{"formula": "4H-carborundum", "case": "Co interstitial defect, 4H polytype, charge +1, 2 unpaired electrons, no free-carrier scattering, 1e20 defects/cm³, averaged over directions", "xc": "PBEsol (partly with r2SCAN force constants) + T-matrix and Boltzmann transport", "remark": "the same calculation in r2SCAN missed its lab check on dopants that give free carriers; the defect's scattering is probably a little low; leaves out scattering by the defect's spin or reorientation", "κL (300 K, massless defect, IFC perturbation only) [W m-1 K-1]": 325}
{"formula": "monoclinic (P21/c) Hf0.5Zr0.5O2 with Mg on 6.25% of the cation sites and Nb on 12.5% of the cation sites", "case": "stress-free, one quasi-random Hf13Zr13Nb4Mg2O64 cell", "xc": "HSE06 on r2SCAN+rVV10 geometries", "remark": "not checked against measurements", "energy difference from the polar Pca2_1 phase, E − E(Pca2_1) [meV per formula unit]": -77.9}
{"formula": "an N dangling bond (backed by two Si and one Ga) with added H near the interface of Si3N4 on the polar faces of Al0.25Ga0.75N", "case": "1.4 Å into the amorphous Si3N4 from interface 1, the metal face, (0001), of Al0.25Ga0.75N against Si3N4", "xc": "DFT-HSE06", "remark": "one site in one model; the carrier is trapped on other atoms nearby; a lower structure may be missing; not checked against measurements", "E_bind of H (isolated-atom reference, positive = stable against loss of the atom), same charge 0 with and without the atom [eV]": 4.16}
{"formula": "trinickel silicide (Ni3Si)", "sg": "Pm-3m, No. 221", "case": "Cl hopping between interstitial positions", "xc": "r2SCAN + harmonic transition-state theory", "remark": "not checked against measurements; the small cell strains the interstitial, raising its energy; the small cell strains the saddle, raising its energy; most of the impurity would be trapped at vacancies, so a measured diffusivity would be lower; reaching this path from the most stable site may cost more", "common logarithm of the diffusion constant in m² s⁻¹ at 100 °C": -9.0, "common logarithm of the diffusion constant in m² s⁻¹ at 400 °C": -8.3, "common logarithm of the diffusion constant in m² s⁻¹ at 800 °C": -8.1, "diffusion activation energy Q (from the slope of the Arrhenius plot at 400 °C) [eV]": 0.10, "base-10 logarithm of the Arrhenius prefactor for diffusion in m²/s at 400 °C": -7.6}
{"formula": "hydroxylated monoclinic HfO2(001), with 7.6 bridging OH per nm²", "case": "reaction O-H* + O-Ti(OiPr)3* → (O)2Ti(OiPr)2* + iPrOH (later ligand exchange; following O-H* + Ti(OiPr)4 → O-Ti(OiPr)3* + iPrOH; the grafted Ti is bonded to two O and one OH of the surface), 1.06 nm² cell", "xc": "RPBE//r2SCAN+rVV10", "remark": "r2SCAN+rVV10 missed its lab check on barriers; the path ends above the lowest product, and the step's own rise may be far lower", "overall barrier for reaction and desorption, taken as the largest uphill energy difference from any earlier to any later state [eV]": 0.93}
{"formula": "organosilicate glass (SiCOH) with 25% of its bridges as Si-CH2-Si (Si32C16O48H32 model)", "case": "reaction Si-O + CH3OH → Si-OCH3 + H-O of one molecule with one Si-O bond, at one 1.62 Å bond picked as typical, with the attacked Si bonded to 4 O, and the leaving O to 2 Si at an angle of 128° to the bond, with the molecule beside it, before it reacts", "xc": "r2SCAN+rVV10", "remark": "the glass is a bond-switching model", "Si–O distance for the scissile bond (attacked to departing atom) [Å]": 1.62, "internuclear distance r between the attacked silicon and the oxygen of the attacking molecule [Å]": 6.03, "distance d(O–H) between the molecule's O and the H being transferred [Å]": 0.97, "distance between the leaving O and the transferred H [Å]": 6.21}
{"formula": "amorphous mixed oxide of indium, gallium and zinc in the atomic proportions 1:3:6", "case": "defect-free", "xc": "LAK on r2SCAN geometries", "remark": "such values missed their lab check, which had only other elements; a learned potential made the glass", "site-averaged absolute QCC (C_Q) of In-115, mean across 8 quenched structures [MHz]": 205, "mean absolute ¹¹⁵In quadrupolar coupling constant C_Q (minimum of 8 quenched samples) [MHz]": 177, "upper end of the range of mean ¹¹⁵In C_Q magnitudes across 8 quenched samples [MHz]": 260, "1σ dispersion of the mean absolute C_Q(¹¹⁵In) over 8 quenched samples [MHz]": 31}
{"formula": "amorphous InGaZnO4", "case": "one N2 molecule, at one cell's bottleneck, in a ring of 4 Ga, 1 In, 1 Zn and 6 O atoms, centred 1.24 Å from the nearest atom of the undisturbed glass, closest contact N to O 2.04 Å", "xc": "transition-state theory on r2SCAN+rVV10", "remark": "not checked against measurements; a learned potential made the glass; bonds of the glass change; a lower path may be missing; uncertain by an order of magnitude or more; a real film may be far more permeable", "log10 of that cell's dilute-gas permeability in mol/(m s Pa) at 25 °C": -87.8, "log10 of that cell's dilute-gas permeability in mol/(m s Pa) at 200 °C": -60.9, "log10 of that cell's dilute-gas permeability in mol/(m s Pa) at 400 °C": -47.2}
{"formula": "Si2H6* dissociation to SiH3SiH2* and H* on the Co/Si-terminated CoSi(100) surface with 13.7 preadsorbed Si atoms per nm²", "case": "1.17 nm² cell", "xc": "optB88-vdW//rev-vdW-DF2", "remark": "the same calculation in rev-vdW-DF2 missed its lab check on clean surfaces' barriers", "energy barrier for the surface reaction from the adsorbed initial state [eV]": 0.58, "Ea,rev (from separately adsorbed products) [eV]": 1.67, "ETS relative to the gas-phase reactant [eV]": 0.09}
{"formula": "a-GeO2", "case": "one H2 molecule, at one cell's lowest site, centred 3.01 Å from the nearest atom of the undisturbed glass, closest contact H to O 2.75 Å", "xc": "r2SCAN+rVV10", "remark": "not checked against measurements; a learned potential made the glass", "incorporation energy relative to the isolated gas species (negative if bound) [eV]": -0.16, "E_sol(with ZPE) − E_sol(without ZPE) [eV]": 0.06}
{"formula": "interstitial boron just below the silicon-terminated (011) surface of PtSi", "case": "axes b < a < c, 1.3 B atoms/nm², most stable site 2.37 to 4.73 Å deep", "xc": "r2SCAN+rVV10 on rescaled rev-vdW-DF2 geometries", "remark": "the same calculation in rev-vdW-DF2 missed its lab check on pure metals; a host atom moved far off its site", "boron absorption energy (gas reference: BH3 minus 3/2 H2, negative for exothermic uptake) [eV]": 1.33}
{"formula": "antipolar Pbca phase of Hf0.5Zr0.5O2 with 12.5% Ce substitution on the cation sublattice", "case": "clamped to the polar phase's (001) plane at +2% biaxial strain, in its own lowest orientation, one quasi-random Hf14Zr14Ce4O64 cell", "xc": "DFT (LDA)", "remark": "not checked against measurements", "energy difference from the polar Pca2_1 film, E − E_film(Pca2_1) [meV per formula unit]": -13.6}
{"formula": "H2O2* decomposition to OOH* + H* over Ir(111) in the presence of coadsorbed ethylcyclopentadienyl (EtCp) at 1.9 nm⁻²", "case": "1.61 nm² cell", "xc": "r2SCAN+rVV10//rev-vdW-DF2", "remark": "not checked against measurements; an adsorbed state may be short-lived", "reaction energy with each species adsorbed separately [eV]": -0.06}
{"formula": "low-cristobalite SiO2(101) carrying 4.9 single silanol (≡Si–OH) sites per nm²", "case": "etch step (*NH)SiF2(CH3) + H2O(g) → *NH2 + SiF2(CH3)(OH)(g) (H2O breaking the last Si-N back bond), 1.63 nm² cell", "xc": "transition-state theory on HSE06-D3(BJ)//r2SCAN+rVV10 with a ωB97M-V cluster correction", "remark": "r2SCAN+rVV10 missed its lab check on barriers", "log10 of the rate of passage through the TS in s⁻¹ per free site from the gas-phase reactant at 1 Torr and 25 °C": -8.8, "log10 of the rate of passage through the TS in s⁻¹ per free site from the gas-phase reactant at 1 Torr and 250 °C": -4.2, "log10 of the rate of passage through the TS in s⁻¹ per free site from the gas-phase reactant at 1 Torr and 600 °C": -1.6, "log10 of the rate constant in s⁻¹ for passage from the adsorbed state through the TS at 25 °C": -7.7, "log10 of the rate constant in s⁻¹ for passage from the adsorbed state through the TS at 250 °C": 1.0, "log10 of the rate constant in s⁻¹ for passage from the adsorbed state through the TS at 600 °C": 5.7}
{"formula": "the gas-phase reaction Rh(iPr-amd)(CO)2 + NH3 → Rh(NH2)(CO)2 + HiPr-amd", "case": "iPr-amd: N,N'-diisopropylacetamidinato", "xc": "transition-state theory on CCSD(T)//PBE0-D3(BJ)", "remark": "not checked against measurements; the saddle lies below the separated products; the barrier from the reactants' complex may be much higher", "log10 of the pseudo-first-order rate coefficient (s⁻¹) at 400 °C under 100 Pa of the co-reactant": -2.0}
{"formula": "MoN", "sg": "Pnma", "case": "Be on Mo's site, rich limits set by the pure elements or spontaneous vacancies, ignoring other compounds", "xc": "DFT-r2SCAN", "remark": "not checked against measurements; the perfect host can distort, which makes this less sure", "Be impurity formation energy in the Mo-rich limit, referenced to bulk Be [eV]": 0.43, "Be impurity formation energy in the N-rich limit, referenced to bulk Be [eV]": -0.60}